Simulation summary

Q: What does r2SCAN on r2SCAN+rVV10 geometries give for the reaction As-Se + NH3 → As-NH2 + H-Se of one molecule with one As-Se bond in As₂Se₃ (amorphous) (at the bond with the lowest transition state found) (remark: barely checked against measurements; a learned potential made the glass; probably about 0.2 eV too low, to judge by coupled cluster on molecules)?
A: The E_act with respect to the molecule's most favorable state next to the bond is 0.99 eV.

Q: What does HSE06-D3(BJ)//r2SCAN+rVV10 give for the etch step (*O)3SiF + HF(g) + H2O(g) → (*O)2SiF2 + *OH + H2O(g) (HF breaking the Si-O back bond, with H2O as the proton's relay; biaxially strained by -4%) on α-cristobalite SiO2(101) with 4.9 single silanols per nm² (1.50 nm² cell) (remark: r2SCAN+rVV10 missed its lab check on barriers)?
A: The activation energy E_a with respect to the adsorbed reactant state is 1.53 eV, the transition-state energy relative to the separated reactants is 0.31 eV and the energy barrier for the back reaction from the adsorbed product complex is 0.34 eV.

Q: What does r2SCAN+rVV10 give for the reaction H* + H* → H2(g) (recombinative desorption) at a threefold atom at the trench's edge and the dimer atom that it bears (In-H and As-H) on β2 phase of the otherwise clean InAs(001)-(2×4) surface (2.96 nm² cell) (remark: this method missed its lab check on barriers)?
A: The E_a is 1.47 eV and the reverse barrier height with respect to the products in their adsorbed state is 1.49 eV.

Task: estimate the r2SCAN+rVV10 result for the etch step ClF3(g) → ClF2 (on 3 Ag) + F (on 3 Ag) (ClF3 breaking its Cl-F bond) on Ag(111) at zero adsorbate coverage (1.15 nm² cell) (remark: not checked against measurements; no saddle was found).
Answer: activation energy from the initial state 0.00 eV